Computed values

Formula  Symmetry  Functional  Magnetic moment [μB/atom]
hexagonal GdS$_{3}$H$_{3}$  P6$_{3}$/m  r2SCAN meta-GGA  1.00
tetragonal Na$_{5}$CoO$_{2}$S  P4/mmm  r2SCAN meta-GGA  0.00
Fe2V(PO4)3  C2/c  r2SCAN+U  0.00
monoclinic BiGaBa$_{4}$  C2/c  r2SCAN meta-GGA  0.14
orthorhombic HfCuKF$_{7}$  Cmcm  r2SCAN+U  0.00
azurite Cu$_{3}$(CO$_{3}$)$_{2}$(OH)$_{2}$  -  r2SCAN meta-GGA  0.07
monoclinic Au$_{2}$PdTi$_{2}$  C2/m  r2SCAN meta-GGA  0.00
NbCoNi2  P4/mmm  r2SCAN meta-GGA  0.00
orthorhombic Ni$_{5}$SrP$_{2}$  Immm  r2SCAN meta-GGA  0.05
Y6NiBi2  P-62m  r2SCAN+rVV10  0.49
tetragonal Ca$_{4}$Ba$_{2}$N  I4/mmm  r2SCAN meta-GGA  0.00
ZrCrGe  P-62m  r2SCAN meta-GGA  0.69
cubic AlRuCrZr  F-43m  r2SCAN meta-GGA  0.75
rhombohedral NiBrF$_{2}$  R-3m  r2SCAN+U+rVV10  0.50
monoclinic Au$_{4}$MnHf  C2/m  r2SCAN meta-GGA  0.74
rhombohedral NpCe$_{3}$Tl$_{3}$Se$_{8}$  R-3m  r2SCAN+rVV10  0.40